At the DFT (PBE) level, LiBiS2 in I41/amd shows a formation energy per atom of -0.74 eV atom⁻¹.